1. threefold-coordinated Si defect (bonded to three Si) to which O is added, near the interface of HfSiO4 on (001)-oriented Si, 0.6 Å deep in Si, interface 2, bottom Si(001)/HfSiO4 interface: HISS (remark: one site in one model; the site was built around H, so may be tight; a lower structure may be missing; the passivant also bonds to other atoms; includes a wider rearrangement of the stack; not checked against measurements) binding energy of O relative to a free O atom (positive if bound), charge state -1 before and after binding 5.86 eV, energy required to remove O as a free atom with E_F at the center of the Si bandgap 5.36 eV, energy required to remove O as a free atom with E_F at the bottom of the Si conduction band 5.86 eV
2. a Ge dangling bond (backed by two Ge and one O) with added O near the interface of GeO2 on Ge(001), 0.8 Å into the Ge from interface 1: HISS (remark: one site in one model; the site was built around H, so may be tight; a lower structure may be missing; the passivant also bonds to other atoms; includes a wider rearrangement of the stack; not checked against measurements) binding energy of O relative to a free O atom (positive if bound), charge state +1 before and after binding 5.05 eV, binding energy of O relative to a free O atom (positive if bound), charge state 0 before and after binding 4.74 eV, oxygen binding energy referenced to the free atom for a Fermi level at the germanium valence band edge (positive when bound) 5.05 eV